non-crystalline Ga-Zn oxide of metal composition Ga:Zn = 2:1, Ga atom (bonded to 4 O at 1.80 to 1.94 Å), pristine, quenched model 6 | HSE06 on r2SCAN geometries (remark: such values missed their lab check; a learned potential made the glass) | ⁷¹Ga quadrupole coupling constant (C_Q): 21.8 MHz
non-crystalline In-Ga oxide of metal composition In:Ga = 1:2, Ga atom (bonded to 5 O at 1.89 to 1.99 Å), pristine, quenched model 6 | DFT-r2SCAN (remark: such values missed their lab check; a learned potential made the glass; the sign means little, as η is near 1) | ⁷¹Ga quadrupole coupling constant (C_Q): -11.3 MHz | electric field gradient asymmetry parameter: 1
amorphous Ga2O3, Ga atom (bonded to 5 O; 3.36 Å from the defect) at interstitial H (charge -1; as H on metal; nearest metals Ga at 1.5 Å, Ga at 2.5 Å, Ga at 2.8 Å, Ga at 3.2 Å and Ga at 3.4 Å) | HSE06 on r2SCAN geometries (remark: such values missed their lab check; a learned potential made the glass; usually not the lowest form at this charge) | ⁷¹Ga quadrupole coupling constant (C_Q): -29.5 MHz
non-crystalline In-Ga oxide of metal composition In:Ga = 1:5, Ga atom (bonded to 4 O; to 5 O without the defect; 3.45 Å from the defect) at an O vacancy with two H 4.0 and 5.8 Å away (charge +2; as one H on metal and a hydroxyl; the missing O was bonded to 3 Ga; the metals nearest to the vacant site are Ga at 2.1 Å, Ga at 2.2 Å, Ga at 2.6 Å, Ga at 2.8 Å and Ga at 3.0 Å) | HSE06 on r2SCAN geometries (remark: such values missed their lab check; a learned potential made the glass; includes a lasting rearrangement of the glass) | ⁷¹Ga quadrupole coupling constant (C_Q): -20.4 MHz
amorphous phase of In-Ga-Zn-O with 2:3:1 cation stoichiometry, Ga atom (bonded to 4 O; 3.31 Å from the defect) at an O vacancy (charge +2; the missing O was bonded to 2 In, 1 Ga and 1 Zn; nearest metals In at 2.1 Å, Ga at 2.2 Å, In at 2.3 Å, Zn at 2.6 Å and In at 3.2 Å) | LAK on r2SCAN geometries (remark: such values missed their lab check; a learned potential made the glass) | ⁷¹Ga quadrupole coupling constant (C_Q): -12.5 MHz
amorphous Ga-Zn oxide (Ga:Zn = 5:1), Ga atom (bonded to 4 O at 1.81 to 1.91 Å), defect-free, quenched sample 6 | DFT-r2SCAN (remark: such values missed their lab check; a learned potential made the glass) | ⁷¹Ga quadrupole coupling constant (C_Q): 26.4 MHz | electric field gradient asymmetry parameter: 0.72
non-crystalline Ga-Zn oxide of metal composition Ga:Zn = 1:1, Ga atom (bonded to 4 O; 3.58 Å from the defect) at an O vacancy (charge 0; the missing O was bonded to 2 Ga and 1 Zn; nearest metals Ga at 1.5 Å, Ga at 1.6 Å, Zn at 2.3 Å, Zn at 3.3 Å and Ga at 3.6 Å) | HSE06 on r2SCAN geometries (remark: such values missed their lab check; a learned potential made the glass) | ⁷¹Ga quadrupole coupling constant (C_Q): 11.5 MHz
amorphous phase of In-Ga-Zn-O with 1:3:2 cation stoichiometry, Ga atom (bonded to 4 O; 3.53 Å from the defect) at an O vacancy with one H 2.2 Å away (charge -1; as H on metal; the missing O was bonded to 3 Ga; the metals nearest to the vacant site are Ga at 1.6 Å, Ga at 1.6 Å, Ga at 2.5 Å, Ga at 3.2 Å and Ga at 3.3 Å) | DFT-r2SCAN (remark: such values missed their lab check; a learned potential made the glass; metals trap two of the electrons, and in HSE06 such forms are almost never as stable as charge +1) | ⁷¹Ga quadrupole coupling constant (C_Q): 17.2 MHz | electric field gradient asymmetry parameter: 0.61
amorphous phase of In-Ga-Zn-O with 3:2:1 cation stoichiometry, Ga atom (bonded to 4 O at 1.83 to 1.89 Å) (the lower in coupling of 2 such), pristine, quenched model 7 | DFT-r2SCAN (remark: such values missed their lab check; a learned potential made the glass) | ⁷¹Ga quadrupole coupling constant (C_Q): -13.6 MHz | electric field gradient asymmetry parameter: 0.58
amorphous phase of In-Ga-Zn-O with 1:4:1 cation stoichiometry, Ga atom (bonded to 4 O; 3.23 Å from the defect) at an O vacancy (charge +2; the missing O was bonded to 1 In and 2 Ga; nearest metals Ga at 2.6 Å, In at 2.6 Å, Ga at 2.8 Å, Ga at 3.0 Å and Ga at 3.2 Å) | DFT-r2SCAN (remark: such values missed their lab check; a learned potential made the glass) | ⁷¹Ga quadrupole coupling constant (C_Q): -11.0 MHz | electric field gradient asymmetry parameter: 0.47
amorphous InGaZnO4 cooled from the melt at 3 K/ps, Ga atom (bonded to 4 O; 3.92 Å from the defect) at interstitial H (charge -1; as a hydroxyl; nearest metals Zn at 2.5 Å, In at 2.5 Å, Zn at 2.5 Å, In at 2.6 Å and Zn at 2.6 Å) | LAK on r2SCAN geometries (remark: such values missed their lab check; a learned potential made the glass; it may ionize in a larger cell; metals trap two of the electrons, and in HSE06 such forms are almost never as stable as charge +1; includes a lasting rearrangement of the glass) | ⁷¹Ga quadrupole coupling constant (C_Q): 13.2 MHz